Calculated properties

MgHg4TeSe4 [I-4] by DFT-HSE06 => calculated band gap 0.58 eV